First-principles data

Within LAK, ordered Si$_{0.5}$Sn$_{0.25}$Ge$_{0.25}$ (Cc) (+2% uniaxial strain parallel to [001]) is found to have an energy relative to the unstrained cell of 4.036 meV/atom and a uniaxial stress, positive in tension of 2.600 GPa.

CsF$_2$ (I4/mmm) (strained +1.8% in shear between [110] and [001]) was studied in PET-OMAD-S (machine-learned potential), where its energy relative to the unstrained cell equals 0.259 meV/atom and its shear stress equals 0.189 GPa.

Within r²SCAN, chalcopyrite zinc tin nitride (I$\bar{4}$2d) (biaxially strained by -0.5% in the (001) plane) is found to have an energy relative to the unstrained cell of 0.364 meV/atom and a mean in-plane stress, positive in tension of -0.870 GPa.

NiAs-type barium oxide (P6$_3$/mmc) (-1.2% uniaxial strain parallel to [1$\bar{1}$00]) was studied in SG4, where its energy relative to the unstrained cell equals 0.766 meV/atom and its uniaxial stress, positive in tension equals -0.866 GPa.